Computed values

Ge4Se3S [P-1] by AMSET without the carriers' screening of phonons (r2SCAN's bands fitted to HSE06's, with spin-orbit coupling) → S (AMSET, p = 10¹⁹ cm⁻³, T = 600 K) 447 μV/K, 1/τ$_{POP}$ (holes, pure crystal, 600 K) 111.9 per ps, relative contribution of polar optical phonons to hole scattering in the pure crystal at 600 K 87 %, electrical conductivity σ computed with AMSET for 10¹⁹ cm⁻³ hole doping at 600 K 22 S/cm
V3Zn [Pm-3n], (211) surface by DFT-PBEsol → workfunction 4.2 eV
Sr2Si [Pnma] by a photodiode's simulation (drift-diffusion, with HSE06's gap and AMSET on r2SCAN's bands) → photodiode f$_{3dB}$ 4.20 GHz, bandwidth × quantum efficiency 4.20 GHz, saturation photocurrent density 482.8 A/cm², quantum efficiency η at λ = 355 nm 100 %
CuAu-ordered InAlAs$_2$ by Boltzmann equation in the hybrid HSE06 → κ$_L$ anisotropy (max/min) at 300 K from the HSE06 phonon BTE 1.34, HSE06-BTE phonon thermal conductivity at 300 K, minimised over all directions 21.27 W/m-K, mode-averaged phonon linewidth normalized by frequency at 300 K with the HSE06 hybrid functional 0.4 %, average lattice thermal conductivity at 300 K from the Boltzmann transport equation (HSE06) 26.15 W/m-K
TlPr$_3$O$_6$ [#36], (1 1 0) facet by DFT-r2SCAN → surface energy γ 0.9 J/m2
inverse spinel zinc orthostannate [#74] by Boltzmann equation in the hybrid HSE06 → coherence fraction κ$_C$/κ$_L$ at 300 K (HSE06, BTE) 4.00 %, κ$_L$ anisotropy (max/min) at 300 K from the HSE06 phonon BTE 1.32, HSE06-BTE phonon thermal conductivity at 300 K, minimised over all directions 10.83 W/m-K, mean ratio of phonon linewidth to phonon frequency at 300 K from the Boltzmann equation with HSE06 force constants 2.30 %, average lattice thermal conductivity at 300 K from the Boltzmann transport equation (HSE06) 12.03 W/m-K, average lattice thermal conductivity at 300 K for a grain size of 20 nm (HSE06) 3.52 W/m-K
rutile-type zirconia by G₀W₀@r2SCAN → electron energy at the onset of rapid impact ionization from G0W0 8.49 eV, computed G0W0 quasiparticle gap used in the ionisation rate calculation 5.69 eV, onset of fast hole impact ionization (II) in one-shot GW 16.5 eV, hot-electron lifetime 15 eV above the conduction band edge (G0W0) 1.13 fs [measured: ZrO2 (phase not stated): band gap 5.8 eV (indirect)]
ScHfZr$_4$Ge$_4$ [#83] by DFT-r2SCAN → rigidity modulus 85 GPa, modulus of elasticity 208 GPa
KAgSe [#129] by r2SCAN+rVV10 → bulk modulus B$_0$ 34 GPa
TbCd$_3$ [#194] by isotropic Eliashberg theory in r2SCAN → r2SCAN superconducting transition temperature from isotropic Eliashberg theory including any spin-orbit correction 0.2 K
Cu2BeSiTe4 [I-42m] by r2SCAN+rVV10 → density 5.65 g cm⁻³, E$_{hull}$ (compound itself excluded from the hull) 33 meV/atom, cohesive energy E$_c$ 3.54 eV per atom
Y2Fe2Si2C [C2/m] by DFT-r2SCAN → largest atomic magnetic moment 1.49 μB, saturation magnetization 0.00 T, absolute value of the spin polarization at E$_F$ 0.00 %, energetic preference for ferromagnetism over the lowest-lying alternative ordering -51 meV per magnetic atom